First-principles data

hexagonal ReB₂ / GGA-PBE / E_form -0.4 eV per atom